Crystal	Symmetry	Case	Theory	Remark	Result
c-elemental silicon	-	Au–Sb defect pair (AuSi–SbSi), charge +1, spin 1/2, about Cs symmetry, nucleus: Si with 3 Si at 2.31 to 2.40 Å and 1 Au at 2.41 Å, 4.02 Å from the atom with the most spin, mean of 2 alike	HSE06	the ground state is unsure	spin density integrated over the atom's Voronoi cell 0.057 electrons; s-orbital spin population in the atom's PAW sphere 0.002 electrons; Np↑ − Np↓ in the atom's PAW sphere 0.018 electrons; atomic d spin population ρd (PAW sphere) 0.003 electrons
4H-carborundum	-	substitutional Au on the Si site (AuSi), 4H polytype, charge -2, spin 1/2, on the hexagonal site of Si, about Cs symmetry, nucleus: Si with 4 C at 1.80 to 1.91 Å, 3.07 Å from the atom with the most spin, mean of 2 alike	HSE06	-	spin density integrated over the atom's Voronoi cell 0.008 electrons; s-orbital spin population in the atom's PAW sphere 0.001 electrons; Np↑ − Np↓ in the atom's PAW sphere 0.001 electrons; atomic d spin population ρd (PAW sphere) 0.002 electrons
monoclinic hafnium(IV) oxide	-	substitutional Te on the O site (TeO), charge -1, spin 1/2, on the O site with 3 Hf at a mean 2.08 Å, about C1 symmetry, nucleus: Hf with 7 O at 2.05 to 2.24 Å, 3.45 Å from the atom with the most spin	r²SCAN on HSE06 geometries	-	spin density integrated over the atom's Voronoi cell 0.013 electrons
ordered Hf0.5Zr0.5O2	Pc, No. 7	C–Y defect pair (CO–YZr), polar orthorhombic phase, Hf and Zr in alternate (001) planes, charge 0, spin 1/2, on the O site with 2 Hf and 1 Zr at a mean 2.11 Å, about C1 symmetry, nucleus: Hf with 6 O at 2.05 to 2.24 Å and 1 C at 2.17 Å, 2.17 Å from the atom with the most spin	PBEsol on HSE06 geometries	this charge is never the stable one	spin density integrated over the atom's Voronoi cell -0.005 electrons